Calculated properties

At the HSE level, orthorhombic HfSn2 (Cmcm, orthorhombic) shows a theoretical band-gap energy of 0.00 eV. According to TPSS, rock-salt indium(II) selenide (+0.75% biaxial strain in the (001) plane) (remark: doubtful: the k-mesh, or the interpolation on it, may be too coarse) has a mean atomic volume of 25.8 A^3/atom. According to DFT-LDA, monoclinic Pd3NaAg2O6 (P2/m, monoclinic) has a mean atomic volume of 12.9 A^3/atom. At the r2SCAN+D3(BJ) level, tetragonal LaYO2H2 (P-4m2, tetragonal) (1 + 1 superlattice) shows a relative permittivity εr (electronic contribution, averaged over directions) of 4.498, a n_avg (long-wavelength limit, mean over directions) of 2.121 and a signed birefringence (nε − nω) of 0.002. According to HSE, rhombohedral KAgF6 (R-3m, rhombohedral) (at 1.5 GPa) has a theoretical band-gap energy of 3.35 eV. At the GGA-PBEsol level, hexagonal InCu (P6_3/mmc, hexagonal) (at 10 GPa) shows a mean atomic volume of 16.7 A^3/atom. According to PET-OMat-S (machine-learned potential), hexagonal TiNbSnC (P-6m2, hexagonal) has a bulk modulus K of 146 GPa. At the GGA-PBEsol level, tetragonal AgY4Ga3 (P4/mmm, tetragonal) shows a ΔHf of -0.58 eV/atom.